First-principles data

Ni2SnIn (P4/mmm) by r2SCAN -> lowest ω_opt(Γ) (< 0 if imaginary) 42.16 1/cm
Sc2Ni3Rh3B4 (Cmmm) by HISS -> theoretical energy band gap 0.00 eV
cubic CrMnCoSi (F-43m) by r2SCAN (remark: doubtful: the run may have ended in a false, metastable or unconverged electronic or spin state) -> volume per atom 12.4 A^3/atom
tetragonal Ba3SrCl4Br4 (I4mm) by PBEsol -> shear sound speed (polycrystalline) 1.710 km s⁻¹, Debye temperature Θ_D from the average sound velocity 178.2 K
In2AlGa3P6 (P1) by SCAN+rVV10 -> hole effective mass (harmonic mean over directions) 0.234 m_e, energy relative to the composition-weighted average of InAl2P3 and InGa2P3 in their Cc forms 1.362 meV per atom
trigonal Sn3Pb3Si2 (P3m1), (0001) biaxial strain, ε = -0.5% by WC -> mean density of states in a window of roughly ±0.2 eV centred on E_F 0.239 states/eV per atom
tetragonal Pb2ZnSeTe2 (I-4m2) by PBEsol (remark: without LO-TO splitting) -> ω_max(Γ) 166 1/cm
CuPb2As3 (Cc), -1.5% biaxial strain in the (010) plane by PET-MAD-S 1.6 (machine-learned potential) -> lowest ω_opt(Γ) (< 0 if imaginary) 35.98 1/cm
orthorhombic V3PtB4 (Pmmm) by HSE06 -> theoretical energy band gap 0.00 eV
tetragonal K2CaMgAs2 (P-4m2) by N12 (remark: without LO-TO splitting) -> ω_max(Γ) 248 1/cm
CsRbBi2S4 (C2) by PBEsol -> VRH shear modulus G 7.60 GPa, Young's modulus (Voigt–Reuss–Hill average) 19.44 GPa, VRH Poisson's ratio 0.279, longitudinal wave speed c_L in a polycrystal 2.325 km s⁻¹, shear sound speed (polycrystalline) 1.287 km s⁻¹
tetragonal CaAuPdGe2 (I-4m2) by r2SCAN -> lowest ω_opt(Γ) (< 0 if imaginary) 31.21 1/cm